At the r²SCAN+SOC level, KSr$_{2}$InBr$_{6}$ (space group No. 146) shows a ΔE$_{f}$ of -2.08 eV per atom.
At the DFT (LDA) level, Zr2Zn2Sn (space group Cmmm) (remark: doubtful: it includes the strain energy of another functional's geometry) shows a ΔE$_{f}$ of -0.44 eV per atom.
At the DFT-r2SCAN level, ScGaAlN$_{3}$ (space group No. 44) shows a ΔE$_{f}$ of -1.22 eV per atom.
At the r²SCAN+SOC level, AlGa3P3As (space group R3m) shows a ΔE$_{f}$ of -0.55 eV per atom.
According to DFT-r2SCAN, ZrWC (space group No. 189) has a ΔE$_{f}$ of 0.06 eV per atom.
At the DFT-HSE06 level, Ba$_{2}$Ni$_{3}$Ga (space group No. 25) shows a ΔE$_{f}$ of -0.03 eV per atom.
According to DFT-r2SCAN, Hf$_{4}$Al$_{2}$CF (space group No. 164) has a ΔE$_{f}$ of -0.83 eV per atom.
At the DFT-r2SCAN level, HfNbCS (space group No. 187) shows a ΔE$_{f}$ of -1.26 eV per atom.
According to DFT-r2SCAN, Zr$_{2}$MoRu (space group No. 225) has a ΔE$_{f}$ of -0.29 eV per atom.
According to SevenNet-0 (machine-learned potential), K$_{2}$Ti$_{2}$F$_{4}$BrCl$_{3}$ (space group No. 107) has a ΔE$_{f}$ of -2.51 eV per atom.
At the rev-vdW-DF2 level, TaNb2P3 (space group Imm2) (remark: doubtful: it includes the strain energy of another functional's geometry) shows a ΔE$_{f}$ of -1.02 eV per atom.
According to DFT (LDA), In$_{3}$AlNSb$_{3}$ (space group No. 8) (remark: doubtful: it includes the strain energy of another functional's geometry) has a ΔE$_{f}$ of -0.12 eV per atom.
According to DFT-r2SCAN, Al3GaN2PAs (space group Cm) has a ΔE$_{f}$ of -0.66 eV per atom.
At the DFT-r2SCAN level, In$_{2}$AlP$_{3}$ (space group No. 20) shows a ΔE$_{f}$ of -0.50 eV per atom.
According to DFT (LDA), CdZnO2 (space group P-4m2) has a ΔE$_{f}$ of -1.42 eV per atom.
According to DFT-r2SCAN, ordered BeCd$_{0.5}$Zn$_{0.5}$SeS (space group No. 5) has a ΔE$_{f}$ of -0.90 eV per atom.